Calculated properties

crystal	space group	system	theory	result
ordered In0.75Ga0.25N	Pm	-	PBE	mean separation ⟨d⟩ between gallium and its 4 closest neighbors 2.017 angstrom
(100)-oriented ordered Si1.5Ge0.5C surface	Imm2	9.4 Å thick layer	PBE	E_vac − E_CBM 4.80 eV